gaseous SbH2(NHtBu)⁻, doublet, anion of: (tert-butylamido)dihydridoantimony / ωB97X-D3(BJ) (remark: the ion is at best metastable) / Hirshfeld charge on the Sb atom -0.22 e / least positive Hirshfeld charge on one lone H on the central Sb -0.18 e / most positive Hirshfeld charge on one lone H on the central Sb -0.10 e / Hirshfeld charge on the tert-butylamido ligand -0.50 e / Hirshfeld spin population on the Sb atom 0.61 / lowest Hirshfeld spin population on one lone H on the central Sb 0.01